interstitial H in amorphous In-Si oxide (In:Si = 14:1) was studied in HSE06 (relaxed in HSE06) (remark: a learned potential made the glass; not checked against measurements; some of its traps are shallow in r2SCAN, and may ionise in a larger cell), where its standard deviation across sites of the energy of a hydroxyl next to two trapped electrons relative to the hydride in charge state -1 equals 0.33 eV.